DFT (PBEsol) gives tetragonal Zr₃C₂N (I4/mmm) a stiffness matrix element C33 of 530.7 GPa, a stiffness matrix element C44 of 167.7 GPa, a Drude plasma energy ħω_p averaged over directions of 5.264 eV, a basal-plane Drude plasma energy ħω_p of 5.275 eV, a c-axis unscreened plasma energy of 5.242 eV and a ρ_0λ averaged over transport directions of 13.85 10⁻¹⁶ Ω m².

DFT (PBEsol) predicts that hexagonal Sn₂CGe (P6₃mc) has a stiffness matrix element C33 of 161.2 GPa, a stiffness matrix element C44 of 31.67 GPa, a polycrystalline Poisson's ratio ν (Hill average) of 0.309, a hardness (Vickers, empirical estimate) of 4.943 GPa, a polycrystalline P-wave velocity of 4.391 km/s and a polycrystalline transverse sound velocity of 2.307 km/s.